ThVB₄ (No. 65)
functional: r2SCAN
maximum local spin magnetic moment μ_spin within a sphere: 0.99 Bohr magnetons

Mg₃CrN₃ (No. 63)
functional: r2SCAN
maximum local spin magnetic moment μ_spin within a sphere: 0.76 Bohr magnetons

triclinic NaTiSi₂O₆
functional: r²SCAN+U
maximum local spin magnetic moment μ_spin within a sphere: 0.69 Bohr magnetons

Mn₃Sb₂ (No. 166)
functional: r2SCAN
maximum local spin magnetic moment μ_spin within a sphere: 3.83 Bohr magnetons
energy of the lowest competing magnetic order relative to the lowest altermagnetic order: -34 meV per magnetic atom

RbZrVF₇ (No. 63)
functional: r²SCAN+U
maximum local spin magnetic moment μ_spin within a sphere: 2.27 Bohr magnetons

Sc5Zn (C2/m)
functional: r2SCAN
maximum local spin magnetic moment μ_spin within a sphere: 0.31 Bohr magnetons

FrAcMnSe3 (Cmcm)
functional: r²SCAN+rVV10
maximum local spin magnetic moment μ_spin within a sphere: 4.21 Bohr magnetons

CaGdAgS3 (C2/m)
functional: r2SCAN
maximum local spin magnetic moment μ_spin within a sphere: 6.96 Bohr magnetons

CaFe₂O₄ (calcium ferrite) (No. 63)
functional: r²SCAN+U
maximum local spin magnetic moment μ_spin within a sphere: 3.88 Bohr magnetons
energy of the lowest competing magnetic order relative to the lowest altermagnetic order: -59 meV per magnetic atom
experiment: CaFe2O4 (Pnma): ordered moment = 4 μB (for Fe, 4.2 K)

FeP3O9 (P-1)
functional: r²SCAN+U
maximum local spin magnetic moment μ_spin within a sphere: 4.02 Bohr magnetons

CaBiRuO₆ (No. 163)
functional: r2SCAN
maximum local spin magnetic moment μ_spin within a sphere: 1.44 Bohr magnetons

RbTl2UI8 (P-1)
functional: r²SCAN+U
maximum local spin magnetic moment μ_spin within a sphere: 1.61 Bohr magnetons

Li6NiFe(CO3)2(PO4)2 (Pm)
functional: r²SCAN+U
maximum local spin magnetic moment μ_spin within a sphere: 3.41 Bohr magnetons

NbFePt₆ (No. 123)
functional: r2SCAN
maximum local spin magnetic moment μ_spin within a sphere: 3.58 Bohr magnetons

MnAl2O4 (Imma)
functional: r²SCAN+U
maximum local spin magnetic moment μ_spin within a sphere: 4.14 Bohr magnetons
energy of the lowest competing magnetic order relative to the lowest altermagnetic order: -4.9 meV per magnetic atom
experiment: MnAl2O4 (spinel, Fd-3m): ordered moment = 3.58 μB (for Mn, 4.2 K, tetrahedral site, inversion 0.042, not corrected for inversion, neutron diffraction)

Fe₂PdP (No. 63)
functional: r2SCAN
maximum local spin magnetic moment μ_spin within a sphere: 2.58 Bohr magnetons
energy of the lowest competing magnetic order relative to the lowest altermagnetic order: -23 meV per magnetic atom

Mg2CoSn2 (C2/c)
functional: r2SCAN
maximum local spin magnetic moment μ_spin within a sphere: 1.01 Bohr magnetons

Tl₂MgNpSe₄ (No. 10)
functional: r²SCAN+rVV10
maximum local spin magnetic moment μ_spin within a sphere: 3.07 Bohr magnetons

BaCoF₄ (No. 9)
functional: r²SCAN+U
maximum local spin magnetic moment μ_spin within a sphere: 2.61 Bohr magnetons
energy of the lowest competing magnetic order relative to the lowest altermagnetic order: -13 meV per magnetic atom
experiment: BaCoF4 (Cmc21): ordered moment = 3.4 μB (for Co, 4.7 K)

Ni₃Cu₂ (No. 166)
functional: r2SCAN
maximum local spin magnetic moment μ_spin within a sphere: 0.80 Bohr magnetons

Ag₂V₃SbS₆ (No. 38)
functional: r2SCAN
maximum local spin magnetic moment μ_spin within a sphere: 0.53 Bohr magnetons

Ba2ZnAmO6 (Fm-3m)
functional: r2SCAN
maximum local spin magnetic moment μ_spin within a sphere: 3.24 Bohr magnetons

Sr₂CoIr₂ (No. 71)
functional: r2SCAN
maximum local spin magnetic moment μ_spin within a sphere: 1.95 Bohr magnetons

Cs₄Fe₂O₅ (No. 15)
functional: r²SCAN+U
maximum local spin magnetic moment μ_spin within a sphere: 3.61 Bohr magnetons
energy of the lowest competing magnetic order relative to the lowest altermagnetic order: -78 meV per magnetic atom